Computed values

When the C54-TiSi2(111) surface step SiH3N(CH3)2(a) → SiH2N(CH3)2(a) + H(a) (Si-terminated, 1.7 C6H6/nm² preadsorbed) (1.82 nm² cell) is calculated with harmonic transition-state theory on rev-vdW-DF2 (remark: this method missed its lab check on clean surfaces' barriers; may be too fast, as any rise to the separated fragments isn't counted), the log10(kf/s⁻¹) at 200 °C is 12.9, the log10(kf/s⁻¹) at 300 °C is 13.0 and the log10(kf/s⁻¹) at 400 °C is 13.0.

When the band of the umbrella of CH3 bonded to Ga (2 modes per cell) at the reacting site after the step Ga(CH3)3(g) → Ga(CH3)2* + CH3* (at two bonded surface atoms (bare Si and bare Si)) on otherwise H-covered Si(110) (1.3 nm² cell) is calculated with rev-vdW-DF2 (remark: the product may have lower forms), the intensity-weighted mean harmonic frequency is 1171 cm⁻¹.

When a surface Pt atom (bonded to 9 Pt, and to C of the adsorbate; 0.1 Å above the adsorbate-free surface's top heavy atom; one of 5 alike) beside the adsorbed product of the step W(CO)5* → W(CO)4* + CO* (earlier: W(CO)6 dissociates at its bond to CO) on Pt(111) (clean surface) (coverage 0.94 per nm²) is calculated with PBEsol ΔSCF on r2SCAN+rVV10 geometries (remark: its lab check passed, but had no case like this; the program warned about the relaxation's electronic state; the product may have lower forms), the Pt 4f7/2 core-level binding energy (CLBE, Fermi-level reference, aligned to one measured peak) is 71.15 eV and the Pt 4f7/2 binding energy shift relative to the substrate peak is 0.08 eV.

When a freestanding 1.18 nm thick membrane with (111) surface orientation, made of molybdenum (Im-3m) (13 atomic layers, with 5.8 Cl atoms/nm² adsorbed in an ordered layer on the top face) is calculated with r2SCAN, the Cl height above the topmost atom of the film is 1.65 Å and the shortest Cl–Mo adsorbate–substrate distance is 2.50 Å.

When Cu_Sc at the CSL interface between Al3Sc(111) and wurtzite AlN(000-1) with N termination of the AlN (one solute atom per 1.16 nm², matched at 4:13 surface cells, rotated by 13.9°, AlN strained by 3.2% and 3.2%) is calculated with r2SCAN (remark: this method missed its lab check; an idealized interface, with no sites tried inside the AlN; the conductor would break within itself first; the fracture surfaces are metastable), the Rice-Wang strengthening energy per solute atom (positive = strengthening, negative = embrittling), solute remaining on the Al3Sc surface is 0.10 eV and the change in Griffith work of interfacial separation due to the solute, per unit area, solute on the Al3Sc free surface after cleavage is 0.01 J/m2.

We ran ωB97X-D3(BJ) on the transition structure for gas-phase silyl-group transfer between MoCl4 and Si2Cl6 to form Mo(SiCl3)Cl3 and SiCl4 (triplet path) and found that its Mayer bond order of the extra chlorine–silicon bond connecting the two reactant fragments is 0.21, its sum of Hirshfeld charges on the atoms of the first reactant is -0.10 e and its Nα − Nβ on the first reactant fragment is 1.81.

When F-decorated α-quartz SiO2(0001) (9.7 per nm²) after adsorption of 5.6 HF per nm² (1.44 nm² cell) is calculated with HSE06//r2SCAN+rVV10 (remark: a rebuilt layer, which a real surface needn't reach), the modification-induced vacuum level shift, measured against the potential deep inside the slab is 0.29 eV.

When the reaction In (adatom) + Si (top layer) → In (top layer) + Si (adatom) (an adatom's exchange into the top layer) on clean silicon (001) 2×1 surface under an equibiaxial in-plane strain of +3.0% (2.51 nm² cell) is calculated with RPBE//r2SCAN+rVV10 (remark: not checked against measurements; a bare dimer is flat rather than buckled in some state; a structure isn't fully relaxed; its electronic state is in doubt; on this stretched face a flat dimer may be lower), the activation barrier is 1.94 eV and the reverse reaction barrier is 0.98 eV.